Calculated properties

compound	symmetry	theory	remark	net spin moment [μB per atom]
HoIr3O6	C2/m	r2SCAN	4f moments left out	0.00
Ba3Ti3O6(BO3)2	P-62m, #189	r2SCAN	-	0.00
PbS2	Pa-3	r2SCAN+rVV10	-	0.00
Zr13Re2	I4/m, #87	r2SCAN	-	0.00
Li2InAl	R-3m	r2SCAN	-	0.00
MgIn2SiAs4	I-4, #82	HSE06	-	0.00
trizinc diphosphide (Zn3P2)	I-42d, #122	r2SCAN	-	0.00
Cs2HgBr3Cl	Pnma	r2SCAN+rVV10	-	0.00